Calculated properties

Q: What does DFT (r2SCAN) give for Ga$_{5}$Mg$_{5}$SrBa$_{4}$Na$_{5}$Se$_{20}$ (I-4)?
A: The V/N is 27 Å3/atom.